When an iridium dopant on a boron site in monoclinic Al7 B1 N8 [Cm, monoclinic] (ordered alloy) is calculated with r2SCAN, the nearest-neighbour distance dNN of Ir (neighbour: N), charge +2 is 1.93 Å, the Δr(Ir) from the lattice site, q = +2 is 0.29 Å, the nearest-neighbour distance dNN of Ir (neighbour: N), charge +1 is 2.02 Å, the Δr(Ir) from the lattice site, q = +1 is 0.32 Å, the nearest-neighbour distance dNN of Ir (neighbour: N), charge 0 is 2.10 Å and the Δr(Ir) from the lattice site, q = 0 is 0.31 Å.